Task: estimate the rev-vdW-DF2 result for a parallel MoGe2N4 bilayer with the top layer sliding from AbBcBbA BcCaCcB to AbBcBbA CaAbAaC stacking (stacking listed bottom to top, anions in uppercase) (remark: the same calculation in r2SCAN+rVV10 missed its lab check).
Answer: shear DW width (FK model) 6.31 nm

Q: What does rev-vdW-DF2 give for an antiparallel bilayer of CdI2-type ZnBr2 sliding from AbC AcB to AbC BaC stacking (sites lettered from the bottom, anions in capitals) (remark: the same calculation in r2SCAN+rVV10 missed its lab check; sensitive to the choice of valence shells)?
A: The shear DW width (FK model) is 3.09 nm.

Task: estimate the optB86b-vdW result for an antiparallel bilayer of MgI2 sliding from AbC AcB to AbC BaC stacking (sites lettered from the bottom, anions in capitals) (remark: the same calculation in r2SCAN+rVV10 missed its lab check; sensitive to the choice of valence shells).
Answer: shear DW width (FK model) 3.25 nm

Task: estimate the DFT (LDA) result for a bilayer of GaSe-type In2SSe (S-In-In-Se from the bottom) on GaSe-type In2SSe (Se-In-In-S from the bottom) sliding from AbbA BccB to AbbA CaaC stacking (sites lettered from the bottom, anions in capitals) (remark: the same calculation in r2SCAN+rVV10 missed its lab check).
Answer: shear DW width (FK model) 3.01 nm

Task: estimate the r²SCAN+rVV10 result for WSSe bilayer sliding from AbA BcB to AbA CaC stacking, lower layer S-W-Se and upper layer Se-W-S from the bottom (vertical pressure P_z = 1 GPa, site labels in bottom-up order, uppercase anions) (remark: this method missed its lab check).
Answer: shear DW width (FK model) 3.96 nm

Q: What does rev-vdW-DF2 give for antiparallel bilayer CdI2 sliding from AbC AcB to AbC BaC stacking (stacking listed bottom to top, anions in uppercase) (remark: the same calculation in r2SCAN+rVV10 missed its lab check; sensitive to the choice of valence shells)?
A: The shear DW width (FK model) is 2.78 nm.